Simulation summary

a rearranged form of amorphous Ta2O5 with OH, after adsorbing 0.8 HCl per nm², 1.27 nm² cell; r2SCAN+rVV10 (remark: from a provisional projection; one patch of a glass that a learned potential made; the starting surface has a lower form); ICOHP(H-O), mean for added H bonded to 1 O: -9.39 eV; average H–O ICOBI of added H atoms coordinated to 1 O: 0.77